[r2SCAN+rVV10 shifted to the HSE06 gap] Fr4K2BiSb (P-6m2): calculated absorption edge offset above Eg = 0.35 eV, direct optical absorption onset E_onset at 10 μm⁻¹ = 1.64 eV, 589 nm absorption coefficient due to k-conserving transitions = 18 per μm, ideal solar cell efficiency for a 0.5 μm thick absorber with direct absorption only = 4.8 %
[r2SCAN+rVV10 shifted to the HSE06 gap] TcHBrCl₆ (P1): calculated absorption edge offset above Eg = 0.06 eV, direct optical absorption onset E_onset at 10 μm⁻¹ = 3.11 eV, 589 nm absorption coefficient due to k-conserving transitions = 0.00 per μm, ideal solar cell efficiency for a 0.5 μm thick absorber with direct absorption only = 7.9 %
[r2SCAN+U+rVV10 shifted to the HSE06 gap] CrSn3Br2Cl6 (C2/m): calculated absorption edge offset above Eg = 0.14 eV, direct optical absorption onset E_onset at 10 μm⁻¹ = 3.91 eV, 589 nm absorption coefficient due to k-conserving transitions = 0.00 per μm, ideal solar cell efficiency for a 0.5 μm thick absorber with direct absorption only = 9.2 %
[r2SCAN+U shifted to the HSE06 gap] double perovskite MoErSr₂O₆ (remark: 4f levels left out): calculated absorption edge offset above Eg = 0.56 eV, direct optical absorption onset E_onset at 10 μm⁻¹ = 1.88 eV, 589 nm absorption coefficient due to k-conserving transitions = 8.2 per μm, ideal solar cell efficiency for a 0.5 μm thick absorber with direct absorption only = 11.7 %
[r2SCAN+U shifted to the HSE06 gap] WAlSr₂O₆ (I4/mmm): calculated absorption edge offset above Eg = 1.64 eV, direct optical absorption onset E_onset at 10 μm⁻¹ = 2.90 eV, 589 nm absorption coefficient due to k-conserving transitions = 0.076 per μm, ideal solar cell efficiency for a 0.5 μm thick absorber with direct absorption only = 4.2 %
[r2SCAN shifted to the HSE06 gap] Sn₂Ni₂ZrHf (Pm): calculated absorption edge offset above Eg = 0.71 eV, direct optical absorption onset E_onset at 10 μm⁻¹ = 1.45 eV, 589 nm absorption coefficient due to k-conserving transitions = 45 per μm, ideal solar cell efficiency for a 0.5 μm thick absorber with direct absorption only = 9.0 %
[r2SCAN shifted to the HSE06 gap] Bi₂PtRuZr₂ (I-42d): calculated absorption edge offset above Eg = 0.05 eV, direct optical absorption onset E_onset at 10 μm⁻¹ = 1.91 eV, 589 nm absorption coefficient due to k-conserving transitions = 22 per μm, ideal solar cell efficiency for a 0.5 μm thick absorber with direct absorption only = 31.3 %
[r2SCAN+rVV10 shifted to the HSE06 gap] Ag2MgSnTe4 (I-4): calculated absorption edge offset above Eg = 0.09 eV, direct optical absorption onset E_onset at 10 μm⁻¹ = 1.78 eV, 589 nm absorption coefficient due to k-conserving transitions = 32 per μm, ideal solar cell efficiency for a 0.5 μm thick absorber with direct absorption only = 30.3 %
[r2SCAN shifted to the HSE06 gap] MnMo2S4 (C2/m): calculated absorption edge offset above Eg = 0.02 eV, direct optical absorption onset E_onset at 10 μm⁻¹ = 1.28 eV, 589 nm absorption coefficient due to k-conserving transitions = 25 per μm, ideal solar cell efficiency for a 0.5 μm thick absorber with direct absorption only = 32.2 %
[r2SCAN shifted to the HSE06 gap] IrLa₃O₇ (Cmcm): calculated absorption edge offset above Eg = 0.02 eV, direct optical absorption onset E_onset at 10 μm⁻¹ = 2.17 eV, 589 nm absorption coefficient due to k-conserving transitions = 1.8 per μm, ideal solar cell efficiency for a 0.5 μm thick absorber with direct absorption only = 28.5 %
[r2SCAN shifted to the HSE06 gap] CrAlBiO₆ (P4₂nm): calculated absorption edge offset above Eg = 0.18 eV, direct optical absorption onset E_onset at 10 μm⁻¹ = 2.34 eV, 589 nm absorption coefficient due to k-conserving transitions = 0.00 per μm, ideal solar cell efficiency for a 0.5 μm thick absorber with direct absorption only = 12.6 %
[r2SCAN+rVV10 shifted to the HSE06 gap] HfMgBa₂S₅ (Cmc2₁): calculated absorption edge offset above Eg = 0.54 eV, direct optical absorption onset E_onset at 10 μm⁻¹ = 3.69 eV, 589 nm absorption coefficient due to k-conserving transitions = 0.00 per μm, ideal solar cell efficiency for a 0.5 μm thick absorber with direct absorption only = 8.9 %
[r2SCAN+rVV10 shifted to the HSE06 gap] HfRa₂Se₂S₂ (I4/mmm): calculated absorption edge offset above Eg = 0.92 eV, direct optical absorption onset E_onset at 10 μm⁻¹ = 2.70 eV, 589 nm absorption coefficient due to k-conserving transitions = 0.56 per μm, ideal solar cell efficiency for a 0.5 μm thick absorber with direct absorption only = 16.0 %
[r2SCAN+rVV10 shifted to the HSE06 gap] Sn₂SrRb₂S₄ (C2/m): calculated absorption edge offset above Eg = 0.14 eV, direct optical absorption onset E_onset at 10 μm⁻¹ = 2.20 eV, 589 nm absorption coefficient due to k-conserving transitions = 8.6 per μm, ideal solar cell efficiency for a 0.5 μm thick absorber with direct absorption only = 27.5 %
[r2SCAN shifted to the HSE06 gap] rhombohedral Al₄C₃: calculated absorption edge offset above Eg = 1.54 eV, direct optical absorption onset E_onset at 10 μm⁻¹ = 4.29 eV, 589 nm absorption coefficient due to k-conserving transitions = 0.00 per μm, ideal solar cell efficiency for a 0.5 μm thick absorber with direct absorption only = 1.1 %
[r2SCAN+rVV10 shifted to the HSE06 gap] ThRaSb₂ (R-3m): calculated absorption edge offset above Eg = 0.49 eV, direct optical absorption onset E_onset at 10 μm⁻¹ = 1.05 eV, 589 nm absorption coefficient due to k-conserving transitions = 35 per μm, ideal solar cell efficiency for a 0.5 μm thick absorber with direct absorption only = 6.1 %
[r2SCAN shifted to the HSE06 gap] Pt₂PdCaO₆ (Cmmm): calculated absorption edge offset above Eg = 0.38 eV, direct optical absorption onset E_onset at 10 μm⁻¹ = 2.92 eV, 589 nm absorption coefficient due to k-conserving transitions = 0.41 per μm, ideal solar cell efficiency for a 0.5 μm thick absorber with direct absorption only = 15.6 %
[r2SCAN+rVV10 shifted to the HSE06 gap] At2Br (C2): calculated absorption edge offset above Eg = 0.09 eV, direct optical absorption onset E_onset at 10 μm⁻¹ = 1.98 eV, 589 nm absorption coefficient due to k-conserving transitions = 23 per μm, ideal solar cell efficiency for a 0.5 μm thick absorber with direct absorption only = 28.0 %
[r2SCAN+rVV10 shifted to the HSE06 gap] PuRb₂S₃ (C2/m): calculated absorption edge offset above Eg = 0.13 eV, direct optical absorption onset E_onset at 10 μm⁻¹ = 1.90 eV, 589 nm absorption coefficient due to k-conserving transitions = 10 per μm, ideal solar cell efficiency for a 0.5 μm thick absorber with direct absorption only = 25.7 %
[r2SCAN shifted to the HSE06 gap] AgLuOTe (P4/nmm): calculated absorption edge offset above Eg = 0.22 eV, direct optical absorption onset E_onset at 10 μm⁻¹ = 2.57 eV, 589 nm absorption coefficient due to k-conserving transitions = 2.2 per μm, ideal solar cell efficiency for a 0.5 μm thick absorber with direct absorption only = 19.8 %
[r2SCAN+rVV10 shifted to the HSE06 gap] Nb₃I₇Cl (P3m1): calculated absorption edge offset above Eg = 0.12 eV, direct optical absorption onset E_onset at 10 μm⁻¹ = 1.42 eV, 589 nm absorption coefficient due to k-conserving transitions = 3.1 per μm, ideal solar cell efficiency for a 0.5 μm thick absorber with direct absorption only = 27.9 %
[r2SCAN+rVV10 shifted to the HSE06 gap] Hf₂La₂O₅Te₂ (I4/mmm): calculated absorption edge offset above Eg = 0.15 eV, direct optical absorption onset E_onset at 10 μm⁻¹ = 3.43 eV, 589 nm absorption coefficient due to k-conserving transitions = 0.018 per μm, ideal solar cell efficiency for a 0.5 μm thick absorber with direct absorption only = 17.1 %
[r2SCAN+rVV10 shifted to the HSE06 gap] Sr4SbNTe (Cmcm): calculated absorption edge offset above Eg = 0.80 eV, direct optical absorption onset E_onset at 10 μm⁻¹ = 2.57 eV, 589 nm absorption coefficient due to k-conserving transitions = 3.8 per μm, ideal solar cell efficiency for a 0.5 μm thick absorber with direct absorption only = 18.1 %
[r2SCAN shifted to the HSE06 gap] YCuSe2 (Pnma): calculated absorption edge offset above Eg = 0.33 eV, direct optical absorption onset E_onset at 10 μm⁻¹ = 2.87 eV, 589 nm absorption coefficient due to k-conserving transitions = 0.00 per μm, ideal solar cell efficiency for a 0.5 μm thick absorber with direct absorption only = 10.3 %